[r2SCAN+rVV10] Ge(111) with a monolayer of H (one on each outermost Ge atom), etch step (*Ge)3GeH + NF2(g) → (*Ge)3Ge• + NHF2(g) (NF2• taking H), cell area 1.25 nm²: zero-point energy term ΔZPE in the reaction barrier from the adsorbed state = -0.05 eV, ΔE_ZPE of the transition state vs. separated reactants = -0.04 eV, zero-point vibrational energy (ZPVE) correction to the pre-reaction adsorption energy = 0.02 eV, zero-point vibrational energy (ZPVE) correction to the reaction energy, with reactants and products at infinite separation = 0.16 eV
[r2SCAN+rVV10] pristine (110) facet of rutile-phase GeO2, etch step PF3(g) → F (on 1 Ge) + PF2 (on 1 O) (PF3 breaking its P-F bond), cell area 1.07 nm² (remark: sensitive to the slab's thickness): zero-point energy term ΔZPE in the reaction barrier from the adsorbed state = -0.05 eV, ΔE_ZPE of the transition state vs. separated reactants = 0.01 eV, zero-point vibrational energy (ZPVE) correction to the pre-reaction adsorption energy = 0.06 eV, zero-point vibrational energy (ZPVE) contribution to the reaction energy from isolated reactants to product = 0.04 eV
[r2SCAN+rVV10] α-cristobalite SiO2(101) terminated by 4.9 non-geminal single silanol groups per nm², reaction O-VO(OiPr)2* + H2O → O-V(OH)2(OiPr)2* (addition across a double bond; following O-H* + VO(OiPr)3 → O-VO(OiPr)2* + iPrOH; the grafted V is bonded to one O of the surface), 1.63 nm² supercell: ZPE shift of the forward reaction barrier, from the adsorbed state = -0.13 eV, ΔE_ZPE of the TS with respect to the separated reactants = -0.02 eV, zero-point vibrational energy (ZPVE) correction to the adsorption energy of the reactant before it reacts = 0.10 eV, zero-point correction to ΔE_rxn, from the separated reactants to the product = 0.09 eV
[r2SCAN+rVV10] hydroxyl-covered α-Al2O3(0001) surface bearing 15.3 bridging OH groups nm⁻², reaction O-H* + O-SiH(NMe2)2* → (O)2SiH(NMe2)* + HNMe2 (later ligand exchange; following O-H* + SiH(NMe2)3 → O-SiH(NMe2)2* + HNMe2; the grafted Si is bonded to one O of the surface), 1.37 nm² supercell: zero-point vibrational energy correction to the barrier height = -0.08 eV
[r2SCAN+rVV10] (OH + H)/Si0.5Ge0.5(100) (one Si–OH and one Ge–H per dimer, alternate sides of the row), etch step (*GeH)(*Si)2Si(OH) + H2O(g) + H2O(g) → (*Si)2Si(OH)2 + *GeH2 + H2O(g) (H2O breaking the Si-Ge dimer bond, with a second H2O as the proton's relay), attack on the 2.47 Å bond of Si, initial distances to O, Si, Si and Ge of 1.66, 2.35, 2.36 and 2.47 Å respectively, 1.22 nm² slab cell (remark: one random arrangement of the alloy): zero-point energy term ΔZPE in the reaction barrier from the adsorbed state = -0.06 eV, ΔE_ZPE of the transition state vs. separated reactants = 0.13 eV, zero-point energy correction to the co-adsorption energy of the two reactant molecules = 0.19 eV, zero-point vibrational energy (ZPVE) correction to the reaction energy, with reactants and products at infinite separation = 0.00 eV
[r2SCAN+rVV10] OH-functionalized amorphous HfO2 (6.7 groups/nm²), reaction O-TiCl3* + H2O → O-TiCl2(OH)* + HCl (co-reactant's ligand exchange; following O-H* + TiCl4 → O-TiCl3* + HCl; the grafted Ti is bonded to one O and one OH of the surface), cell area 1.19 nm² (remark: one patch of a glass that a learned potential made): vibrational zero-point contribution to the energy barrier from the adsorbed state = 0.00 eV, change in zero-point energy from the separated reactants to the transition state = 0.08 eV, ΔZPE of adsorption prior to reaction = 0.08 eV, ΔE_ZPE of reaction, separated products minus separated reactants = -0.05 eV
[r2SCAN+rVV10] Si(110) with a monolayer of H (one on each outermost Si atom), etch step (*Si)(*SiH)SiF2 + HF(g) + HF(g) → (*Si)SiF3 + *SiH2 + HF(g) (HF breaking the Si-Si chain bond, with a second HF as the proton's relay; once the site has reacted with 1 HF), cell area 1.25 nm² (remark: other bonds change too): zero-point energy term ΔZPE in the reaction barrier from the adsorbed state = -0.16 eV, ΔE_ZPE of the transition state vs. separated reactants = -0.01 eV, zero-point vibrational energy (ZPVE) correction to the reaction energy, with reactants and products at infinite separation = 0.06 eV
[r2SCAN+rVV10] clean Ge(001) 2×1, reaction SbH3(g) → SbH2* + H* (dissociative adsorption; SbH2 goes to the Ge atom and H to the Sn atom) at the two atoms of one dimer (bare Ge and bare Sn), 2.56 nm² supercell: ZPE shift of the forward reaction barrier, from the adsorbed state = -0.08 eV, ΔE_ZPE of the TS with respect to the separated reactants = -0.03 eV, zero-point vibrational energy (ZPVE) correction to the adsorption energy of the reactant before it reacts = 0.05 eV, zero-point correction to ΔE_rxn, from the separated reactants to the product = 0.03 eV